With r2SCAN, we obtain for the MnP-type NiSi(010) / 4 atomic planes of rock-salt TiN(001) / MnP-type NiSi(010) junction (layers named in order from the bottom, domain matching 5:16:5 in surface cells, strain within 3%, close-packed rows offset in azimuth by 3° then 3° relative to the preceding layer) (remark: an idealized interface; a lower structure may exist) a net Bader charge per unit area on the bottom NiSi layer of 0.1 e/nm², a net Bader charge per unit area of the TiN of 0.3 e/nm² and a Bader net charge per unit area, upper NiSi of -0.4 e/nm².